First-principles data

single Ru adatom on the W(110) surface alloy with 25 at.% Bi in the outermost layer by r2SCAN+rVV10 (remark: the adatom is metastable, as it's lower once it enters or rearranges the surface; probably depends on the cell's size; the added element's arrangement is assumed) -> energy change on exchange with a surface atom -2.120 eV
Al- and Ta-codoped o-HfO2 (Pca2₁), Al at 3.12% and Ta at 3.12% of the cation sublattice, stress-free, one quasi-random Hf30AlTaO64 cell by HSE06 (remark: not checked against measurements) -> B_H 208 GPa, G_VRH 113 GPa
amorphous In-Ga-Zn-O (In:Ga:Zn = 1:1:4), hydroxyl's O at interstitial H (charge +1) by LAK with a full core hole on r2SCAN geometries (remark: such values missed their lab check; a learned potential made the glass; some sites include a lasting rearrangement of the glass) -> O K-edge onset shift relative to the same atom without the defect, averaged over the 3 sites bonded to 1 Ga and 2 Zn 1.85 eV, O K-edge onset shift relative to the same atom without the defect, averaged over the 4 sites bonded to 1 In and 2 Zn 2.06 eV, shift of the onset of the O K-edge absorption (relative to the same atom without the defect, mean over the 3 sites where it's bonded to 3 Zn) 1.95 eV, shift of the intensity-weighted mean energy of the oxygen K-edge absorption from the same atom's defect-free value, averaged across 15 sites 0.99 eV, O K-edge XANES centroid shift vs. the same atom without the defect (min of 15 sites) 0.46 eV, shift in the centre of gravity of the O K-edge absorption with respect to the same atom in the absence of the defect, maximum across 15 sites 1.51 eV
O-Ru(EtCp)* on amorphous HfO2 (6.7 OH nm⁻²) formed from Ru(EtCp)2 and O-H* by EtCpH elimination, reaction Ru(EtCp)* + H2 → RuH* + EtCpH, 1.19 nm² cell by ωB97M-V//r2SCAN+rVV10 (remark: not checked against measurements; from a constrained structure, not a true saddle; one patch of a glass that a learned potential made) -> transition-state energy referenced to the reactants at infinite separation 1.18 eV
the gas-phase dissociative electron attachment e⁻ + RuCl2(CO)3 → RuCl2(CO)2⁻ + CO by B2GP-PLYP-D3(BJ)//ωB97X-D3(BJ) (remark: not checked against measurements) -> 0 K thermochemical threshold energy -1.88 eV
amorphous Al2O3 surface bearing 7.2 OH groups per nm², Mo(CO)6 adsorbed on a full inhibitor layer of hexanethiol (bound by HexSH + OH* → C6H13S* + H2O; 4.5 per nm²), less one molecule per cell,, 1.11 nm² cell by transition-state theory on optB88-vdW//r2SCAN+rVV10 (remark: not checked against measurements; one patch of a glass that a learned potential made; the slab has a lower form; with estimated vibrations) -> Arrhenius E_a for molecular desorption at 250 °C 0.62 eV, log10(k_des/s⁻¹) for molecular desorption at 150 °C 9.0, log10(k_des/s⁻¹) for molecular desorption at 250 °C 10.5, log10(k_des/s⁻¹) for molecular desorption at 350 °C 11.4
dissociative electron attachment to gas-phase GaFI yielding GaI⁻ + F by PBE0-D3(BJ)//ωB97X-D3(BJ) (remark: not checked against measurements) -> 0 K thermochemical threshold energy 2.68 eV
two-atom system of uncharged Cr and Zn in free space, lowest electronic state found, classical scattering by the repulsive part of the potential, by centre-of-mass energy by scalar-relativistic CCSD(T) (remark: not checked against measurements; less sure, as one determinant describes the pair poorly) -> cross section for momentum transfer at an energy of 100 eV 3.51 Å², cross section for momentum transfer at an energy of 300 eV 2.07 Å², cross section for momentum transfer at an energy of 1000 eV 1.07 Å², cross section for momentum transfer at an energy of 3000 eV 0.562 Å²